First-principles data

When V_{Te}[0] in orthorhombic CoGeTe (Pbca) (supercell of 24 atoms) is calculated with r2SCAN, the theoretical highest occupied to lowest unoccupied eigenvalue gap is 0.047 eV.
When Pt substituting for Ag (4-fold site) in Ag2SiS3 (P21/c) (6.25% Pt) is calculated with AM05, the theoretical highest occupied to lowest unoccupied eigenvalue gap is 0.209 eV.
When V_{Bi}[0] in tetragonal barium copper bismuth oxide Ba2CuBiO6 (I4/mmm) (supercell of 40 atoms) is calculated with BLYP (remark: doubtful: the moment doesn't fit the electron count, so bands are partly filled on this k-mesh), the theoretical highest occupied to lowest unoccupied eigenvalue gap is 0.000 eV.
When a neutral N vacancy (3-fold site) in SrGeN2 (P21/c) (32-atom cell) is calculated with ωB97X, the theoretical highest occupied to lowest unoccupied eigenvalue gap is 5.843 eV, the M_tot per cell is 1 Bohr magnetons and the max. atomic spin moment ms is 0.209 Bohr magnetons.
We ran r2SCAN on Ga substituting for Co (site 1 of 2) in Co3Se4O10Cl2 (C2/m) (1 in 6) and found that its theoretical highest occupied to lowest unoccupied eigenvalue gap is 0.000 eV.
When Bi_{Ag} in chalcopyrite silver indium telluride (1/8 substitution) is calculated with LDA, the theoretical highest occupied to lowest unoccupied eigenvalue gap is 0.000 eV.
When Bi_{Te} (site 2 of 3) in triclinic ordered KSbSe0.5Te1.5 (P1) (1/12 substitution) is calculated with LDA, the theoretical highest occupied to lowest unoccupied eigenvalue gap is 0.128 eV.
When In_{Al}[0] in rhombohedral indium gallium aluminum arsenide In2Ga4AlAs7 (R3m) (supercell of 56 atoms) is calculated with MS1, the theoretical highest occupied to lowest unoccupied eigenvalue gap is 0.140 eV.
When W_{As} (6-fold site) in alpha-arsenic tritelluride (1/12 substitution) is calculated with rVV10, the theoretical highest occupied to lowest unoccupied eigenvalue gap is 0.000 eV.
We ran B3PW91 on Sb_{S} in galena (lead(II) sulfide) (Fm-3m) (12.5% Sb doping) and found that its theoretical highest occupied to lowest unoccupied eigenvalue gap is 0.000 eV.
When Sb_{Ge} (site 3 of 3) in monoclinic ordered Sn0.25Ge0.75Se0.75Te0.25 (Pm) (16.7% Sb doping) is calculated with LDA, the theoretical highest occupied to lowest unoccupied eigenvalue gap is 0.000 eV.
When CdHg3ZnSe5 (Imm2) is calculated with TM, the theoretical highest occupied to lowest unoccupied eigenvalue gap is 0.000 eV.
We ran HSE06 on monoclinic scandium cobalt antimonide Sc4CoSb (C2/c) and found that its theoretical highest occupied to lowest unoccupied eigenvalue gap is 0.000 eV.
When Co_{Mg} in antifluorite magnesium silicide (1/16 substitution) is calculated with GAM (remark: doubtful: the moment doesn't fit the electron count, so bands are partly filled on this k-mesh), the theoretical highest occupied to lowest unoccupied eigenvalue gap is 0.000 eV.
We ran mBJ on Se_{Ge} in chalcopyrite cadmium germanium arsenide (25% Se doping) and found that its theoretical highest occupied to lowest unoccupied eigenvalue gap is 0.026 eV.
When vanadium substituting for La in fergusonite lanthanum niobate (C2/c) (1/4 substitution) is calculated with HSE06, the theoretical highest occupied to lowest unoccupied eigenvalue gap is 3.344 eV and the M_tot per cell is 2 Bohr magnetons.
When Si_{Te} in zincblende mercuric telluride (1/27 substitution) is calculated with r2SCAN-L, the theoretical highest occupied to lowest unoccupied eigenvalue gap is 0.000 eV.
We ran HSE06 on monoclinic ordered In1.5Ga1.5NAs2 (Cm) and found that its theoretical highest occupied to lowest unoccupied eigenvalue gap is 0.029 eV.
We ran RS-DDH on Ag3AsS4 (Pmn21) and found that its theoretical highest occupied to lowest unoccupied eigenvalue gap is 1.488 eV.
When Nb substituting for Ti in Cs2TiP2 (Ibam) (1 in 6) is calculated with r2SCAN, the theoretical highest occupied to lowest unoccupied eigenvalue gap is 0.120 eV.
We ran vdW-DF on Pd_{Si} (site 7 of 7) in 21R-silicon carbide (4.76% Pd doping) (remark: doubtful) and found that its theoretical highest occupied to lowest unoccupied eigenvalue gap is 0.111 eV.
When In_{Ga}[0] (site 2 of 3) in monoclinic In3Ga3As4Sb2 (Pm) (supercell of 24 atoms) is calculated with HSEsol, the theoretical highest occupied to lowest unoccupied eigenvalue gap is 0.069 eV.
When Sb_{i}[0] in orthorhombic ordered AlP0.75As0.125Sb0.125 (Amm2) (supercell of 32 atoms) is calculated with PBEsol, the theoretical highest occupied to lowest unoccupied eigenvalue gap is 0.000 eV.
When orthorhombic CuInSSe (I2_12_12_1) is calculated with optB88-vdW, the theoretical highest occupied to lowest unoccupied eigenvalue gap is 0.047 eV.
We ran HSE06 on V_{Si}[0] (site 3 of 3) in monoclinic SnGe8Si3 (Pm) (supercell of 24 atoms) and found that its theoretical highest occupied to lowest unoccupied eigenvalue gap is 0.000 eV.
We ran HSE06 on Bi_{Te} in rhombohedral InSbTe2 (R-3m) (12.5% Bi doping) and found that its theoretical highest occupied to lowest unoccupied eigenvalue gap is 0.000 eV.
We ran HISS on Ca substituting for Ga (site 2 of 2) in SrGa4O7 (C2/c) (1 in 8) and found that its theoretical highest occupied to lowest unoccupied eigenvalue gap is 3.064 eV, its M_tot per cell is 1 Bohr magnetons and its max. atomic spin moment ms is 0.822 Bohr magnetons.
When Ti_{In} in monoclinic indium gallium aluminum antimonide InGaAlSb3 (P2) (1/4 substitution) is calculated with PBEsol, the theoretical highest occupied to lowest unoccupied eigenvalue gap is 0.000 eV.
When Li substituting for In in thortveitite-type In2Ge2O7 (C2/m) (1 in 6) is calculated with HSE06, the theoretical highest occupied to lowest unoccupied eigenvalue gap is 1.738 eV, the M_tot per cell is 2 Bohr magnetons and the max. atomic spin moment ms is 0.749 Bohr magnetons.
When Al_{Cd} in tetragonal cadmium chromium sulfide (CdCr2S4) (I4_1/amd) (1/4 substitution) is calculated with PBEsol (remark: doubtful: the moment doesn't fit the electron count, so bands are partly filled on this k-mesh), the theoretical highest occupied to lowest unoccupied eigenvalue gap is 0.000 eV.
When Ti_{Sc} in orthorhombic cesium scandium fluoride CsSc2F7 (Cmmm) (1/8 substitution) is calculated with DSH, the theoretical highest occupied to lowest unoccupied eigenvalue gap is 8.270 eV, the M_tot per cell is 1 Bohr magnetons and the max. atomic spin moment ms is 0.815 Bohr magnetons.
We ran BEEF-vdW on monoclinic niobium tetratelluride (NbTe4) (C2/c) and found that its theoretical highest occupied to lowest unoccupied eigenvalue gap is 0.000 eV.